Computed values

Formula; Space group; experiment; Functional; Result
Mg2AlB6; P6/mmm; -; r2SCAN; "mass density 2.84 g/cm3; E_hull (compound itself excluded from the hull) -1 meV per atom; cohesion energy 5.09 eV atom⁻¹; Fermi-level density of states 0.15 per eV per atom"
Na2LiSn3; I41/amd; -; r2SCAN; "mass density 4.58 g/cm3; E_hull (compound itself excluded from the hull) 14 meV per atom; cohesion energy 2.52 eV atom⁻¹; Fermi-level density of states 0.27 per eV per atom"
BaCu13; Fm-3c; -; r2SCAN; "mass density 8.19 g/cm3; E_hull (compound itself excluded from the hull) -3 meV per atom; cohesion energy 3.77 eV atom⁻¹; Fermi-level density of states 0.33 per eV per atom"
NaCo2AuO4; P-6m2; -; r2SCAN+U; "mass density 8.20 g/cm3; E_hull (compound itself excluded from the hull) 8 meV per atom"
NaNbO2; P6_3/mmc; -; rev-vdW-DF2; "mass density 5.60 g/cm3; E_hull (compound itself excluded from the hull) -84 meV per atom"
LiRuAl2; P4/mmm; -; r2SCAN; "mass density 4.82 g/cm3; cohesion energy 4.29 eV atom⁻¹; Fermi-level density of states 0.233 per eV per atom"
Th2ReN3; Immm; -; r2SCAN+rVV10; "mass density 12.90 g/cm3; cohesion energy 7.31 eV atom⁻¹; Fermi-level density of states 0.218 per eV per atom"
La2GeI2; R-3m; -; rev-vdW-DF2; "mass density 5.41 g/cm3; E_hull (compound itself excluded from the hull) -10 meV per atom"
SrB4O7; Pmn21; density = 4.01 g/cm³ (orthorhombic, single crystal); r2SCAN; "mass density 4.01 g/cm3; E_hull (compound itself excluded from the hull) -24 meV per atom; cohesion energy 6.69 eV atom⁻¹"
TiTaCAs; P-3m1; -; r2SCAN; "mass density 9.54 g/cm3; cohesion energy 6.66 eV atom⁻¹; Fermi-level density of states 0.184 per eV per atom"
LiCu5P2; Immm; -; r2SCAN; "mass density 5.99 g/cm3; E_hull (compound itself excluded from the hull) 37 meV per atom; cohesion energy 3.68 eV atom⁻¹; Fermi-level density of states 0.24 per eV per atom"
LaTcSi; P4/nmm; -; PBEsol; "mass density 6.91 g/cm3; Fermi-level density of states 0.66 per eV per atom"
KZnAs; P-6m2; -; r2SCAN+rVV10; "mass density 3.84 g/cm3; E_hull (compound itself excluded from the hull) 10 meV per atom; cohesion energy 2.47 eV atom⁻¹"
Ca2PCl; R-3m; -; r2SCAN+rVV10; "mass density 2.43 g/cm3; E_hull (compound itself excluded from the hull) 17 meV per atom; cohesion energy 4.28 eV atom⁻¹"
V2O5; C2/m; V2O5 (orthorhombic, Pmmn): density = 3.35 g/cm³ (theoretical density), cohesive energy = 3802 kJ/mol (atomization energy at 0 K); r2SCAN+rVV10; "mass density 3.24 g/cm3; E_hull (compound itself excluded from the hull) 42 meV per atom; cohesion energy 5.91 eV atom⁻¹"
RbAgCd4As2; R-3m; -; r2SCAN; "mass density 6.06 g/cm3; E_hull (compound itself excluded from the hull) 40 meV per atom; cohesion energy 1.97 eV atom⁻¹; Fermi-level density of states 0.11 per eV per atom"
Zn2Te3O8; C2/c; -; r2SCAN+rVV10; "mass density 5.69 g/cm3; E_hull (compound itself excluded from the hull) -13 meV per atom; cohesion energy 3.92 eV atom⁻¹"
KHF2; Pnnm; KHF2 (α, I4/mcm): density = 2.37 g/cm³ (relative density); r2SCAN; "mass density 2.02 g/cm3; E_hull (compound itself excluded from the hull) 16 meV per atom; cohesion energy 3.65 eV atom⁻¹"
NaLi3N; R3m; -; r2SCAN+rVV10; "mass density 1.19 g/cm3; E_hull (compound itself excluded from the hull) 105 meV per atom; cohesion energy 2.42 eV atom⁻¹; Fermi-level density of states 0.14 per eV per atom"
AcNiSb; P63/mmc; -; r2SCAN; "mass density 8.77 g/cm3; E_hull (compound itself excluded from the hull) 101 meV per atom; cohesion energy 4.48 eV atom⁻¹; Fermi-level density of states 0.34 per eV per atom"
LaIr3Si2; P6/mmm; -; r2SCAN; "mass density 12.70 g/cm3; Fermi-level density of states 0.25 per eV per atom"
rock-salt TiN; Fm-3m; density = 5.4 g/cm³ (face-centred cubic, 298 K); r2SCAN; "mass density 5.39 g/cm3; Fermi-level density of states 0.41 per eV per atom"
ZnGeCl4; P2_1/m; -; r2SCAN+D4; mass density 2.79 g/cm3
YBi2Te; P4/nmm; -; r2SCAN+rVV10; "mass density 8.45 g/cm3; E_hull (compound itself excluded from the hull) 133 meV per atom; cohesion energy 3.75 eV atom⁻¹; Fermi-level density of states 0.66 per eV per atom"
Ba2CaF6; P-62m; -; r2SCAN; "mass density 5.07 g/cm3; E_hull (compound itself excluded from the hull) 60 meV per atom; cohesion energy 5.41 eV atom⁻¹"
CdTaVO6; Cm; -; r2SCAN+rVV10; "mass density 6.55 g/cm3; E_hull (compound itself excluded from the hull) 33 meV per atom; cohesion energy 6.05 eV atom⁻¹"
Ti2H; Pmmm; -; r2SCAN; "mass density 4.26 g/cm3; cohesion energy 4.11 eV atom⁻¹; Fermi-level density of states 0.686 per eV per atom"
NaNbO2F2; Pc; -; r2SCAN; "mass density 3.88 g/cm3; E_hull (compound itself excluded from the hull) 38 meV per atom; cohesion energy 5.55 eV atom⁻¹"
PdCd; P4/mmm; -; r2SCAN; "mass density 10.75 g/cm3; cohesion energy 3.05 eV atom⁻¹; Fermi-level density of states 0.23 per eV per atom"
ScBeSi; P63/mmc; -; r2SCAN; "mass density 3.01 g/cm3; E_hull (compound itself excluded from the hull) -24 meV per atom; cohesion energy 4.79 eV atom⁻¹; Fermi-level density of states 0.41 per eV per atom"
Na3O; P-3m1; -; r2SCAN+rVV10; "mass density 1.73 g/cm3; E_hull (compound itself excluded from the hull) 93 meV per atom; cohesion energy 2.51 eV atom⁻¹; Fermi-level density of states 0.15 per eV per atom"
CsAl2S3Br; C2; -; r2SCAN+rVV10; "mass density 2.75 g/cm3; E_hull (compound itself excluded from the hull) 84 meV per atom; cohesion energy 4.12 eV atom⁻¹"